Computed values

electron-attachment-induced cleavage of vapor-phase SiH3(NH2) into neutral SiH2(NH2) and the atomic hydrogen anion by ωB97M-V//ωB97X-D3(BJ) (remark: not checked against measurements) -> thermodynamic threshold (T = 0 K) 3.10 eV
Cl⁻ formation from gaseous AuCl3 by electron-induced ion-pair dissociation, leaving AuCl2⁺ by PBE0-D3(BJ)//ωB97X-D3(BJ) (remark: not checked against measurements; a ground state's spin is unsure) -> thermodynamic threshold (T = 0 K) 8.45 eV
the gas-phase dissociative ionization e⁻ + NbBr → Nb + Br⁺ + 2 e⁻ by r²SCAN-D4//ωB97X-D3(BJ) (remark: not checked against measurements; includes a large, rough spin-orbit shift) -> thermodynamic threshold (T = 0 K) 15.73 eV
electron-induced loss of a singly charged fluorine cation from gas-phase POF2 leaving neutral POF and 2 free electrons by PBE0-D3(BJ)//ωB97X-D3(BJ) (remark: not checked against measurements) -> thermodynamic threshold (T = 0 K) 20.75 eV
gas-phase dissociative ionization e⁻ + Ta(tBu)F4 → TaF4 + tBu⁺ + 2 e⁻ by PBE0-D3(BJ)//ωB97X-D3(BJ) (remark: not checked against measurements) -> thermodynamic threshold (T = 0 K) 9.25 eV
electron-induced loss of a singly charged fluorine cation from gas-phase RuF(NH2) leaving neutral Ru(NH2) and 2 free electrons by r²SCAN-D4//ωB97X-D3(BJ) (remark: not checked against measurements) -> thermodynamic threshold (T = 0 K) 22.69 eV
gas-phase electron-impact dissociative ionization e + ZrCl3Br → ZrCl2Br⁺ + Cl + 2e by CCSD(T)//ωB97X-D3(BJ) (remark: not checked against measurements) -> thermodynamic threshold (T = 0 K) 12.70 eV
the gas-phase ion-pair formation e⁻ + Pt(C2H4)(CO)2 → Pt(C2H4)(CO)⁻ + CO⁺ + e⁻ by ωB97M-V//ωB97X-D3(BJ) (remark: not checked against measurements) -> thermodynamic threshold (T = 0 K) 14.87 eV
H⁻ formation from gaseous HOCO by electron-induced ion-pair dissociation, leaving CO2⁺, parent molecule: hydroxyformyl radical by CCSD(T)//ωB97X-D3(BJ) (remark: not checked against measurements) -> thermodynamic threshold (T = 0 K) 12.96 eV
the gas-phase dissociative ionization e⁻ + APTES → CH3CH2OSi(CH2CH2CH2)(OCH2CH3)2⁺ (rearranged) + NH2 + 2 e⁻, parent molecule: (3-aminopropyl)triethoxysilane by r²SCAN-D4//ωB97X-D3(BJ) (remark: not checked against measurements) -> thermodynamic threshold (T = 0 K) 9.00 eV
electron-induced loss of a singly charged fluorine cation from gas-phase TaF3(OH) leaving neutral TaF2(OH) and 2 free electrons by CCSD(T)//ωB97X-D3(BJ) (remark: not checked against measurements) -> thermodynamic threshold (T = 0 K) 22.97 eV
reaction TaOBr(g) + e⁻ → TaBr⁻(g) + O(g) by PBE0-D3(BJ)//ωB97X-D3(BJ) (remark: not checked against measurements; a ground state's spin is unsure) -> thermodynamic threshold (T = 0 K) 6.66 eV
the gas-phase dissociative electron attachment e⁻ + Se(SiMe3)2 → Se(SiMe3) + SiMe3⁻ by B2GP-PLYP-D3(BJ)//ωB97X-D3(BJ) (remark: not checked against measurements) -> thermodynamic threshold (T = 0 K) 2.80 eV
gas-phase dissociative ionization e⁻ + SiMe3(tBu) → SiMe3⁺ + tBu + 2 e⁻ by r²SCAN-D4//ωB97X-D3(BJ) (remark: not checked against measurements) -> thermodynamic threshold (T = 0 K) 9.39 eV
the gas-phase dissociative ionization e⁻ + Fe(C4H6) → Fe + 1,3-C4H6⁺ + 2 e⁻, ligand: butadiene by CCSD(T)//ωB97X-D3(BJ) (remark: not checked against measurements) -> thermodynamic threshold (T = 0 K) 9.96 eV
reaction Ir(CO)3(NO)(g) + e⁻ → Ir(CO)3(g) + NO⁻(g) by r²SCAN-D4//ωB97X-D3(BJ) (remark: not checked against measurements) -> thermodynamic threshold (T = 0 K) 2.08 eV
gas-phase dissociative electron attachment e⁻ + Rh(MeCp) → Rh⁻ + MeCp by ωB97M-V//ωB97X-D3(BJ) (remark: not checked against measurements; an atom's spin-orbit lowering may be too small) -> thermodynamic threshold (T = 0 K) 2.19 eV
gas-phase ion-pair formation e⁻ + GaCl2(OPh) → GaCl(OPh)⁺ (rearranged) + Cl⁻ + e⁻ by r²SCAN-D4//ωB97X-D3(BJ) (remark: not checked against measurements) -> thermodynamic threshold (T = 0 K) 7.95 eV
the gas-phase dissociative electron attachment e⁻ + TaCl5 → TaCl4 + Cl⁻ by CCSD(T)//ωB97X-D3(BJ) (remark: not checked against measurements) -> thermodynamic threshold (T = 0 K) 0.08 eV
gas-phase NH2⁺ formation via e⁻ + GeF(NH2) → GeF + NH2⁺ + 2e⁻ by ωB97M-V//ωB97X-D3(BJ) (remark: not checked against measurements) -> thermodynamic threshold (T = 0 K) 14.97 eV
electron-induced loss of a singly charged fluorine cation from gas-phase GeFBr leaving neutral GeBr and 2 free electrons by PBE0-D3(BJ)//ωB97X-D3(BJ) (remark: not checked against measurements) -> thermodynamic threshold (T = 0 K) 22.67 eV
electron-induced dipolar dissociation of gaseous AlCl2(NSi2H6) into Cl⁻ and rearranged AlCl(NSi2H6)⁺ by r²SCAN-D4//ωB97X-D3(BJ) (remark: not checked against measurements) -> thermodynamic threshold (T = 0 K) 8.31 eV
gas-phase dissociative electron attachment e⁻ + ScCl2(OEt) → ScCl(OEt)⁻ + Cl by r²SCAN-D4//ωB97X-D3(BJ) (remark: not checked against measurements) -> thermodynamic threshold (T = 0 K) 4.37 eV
I⁻ formation from gaseous TaI3 by electron-induced ion-pair dissociation, leaving TaI2⁺ by ωB97M-V//ωB97X-D3(BJ) (remark: not checked against measurements; a ground state's spin is unsure) -> thermodynamic threshold (T = 0 K) 7.77 eV